{"formula": "Sn2Ag", "sg": "Fm-3m, cubic", "case": "-1.6% biaxial strain in the (111) plane", "xc": "WC", "remark": "doubtful", "average electron speed at the Fermi level [10⁵ m/s]": 10.60}
{"formula": "Ru2LaSi2N", "sg": "I4/mmm, tetragonal", "case": "+3% uniaxial strain along [110], other dimensions held", "xc": "DFT (r2SCAN)", "frequency of the lowest Γ-point optical mode (negative values denote imaginary frequencies) [cm^-1]": 23.93}
{"formula": "SnAg2BaS2Se2", "sg": "C2, monoclinic", "case": "-2% biaxial strain in the (001) plane", "xc": "WC", "remark": "doubtful: the gap is so narrow that the bands may be crossed or inverted", "computed band gap [eV]": 0.09}
{"formula": "SrHgO2", "sg": "P63/mmc", "case": "on the lattice of CaHgO2", "xc": "r2SCAN+D3(BJ)-ATM", "static dielectric constant ε0": 6.4}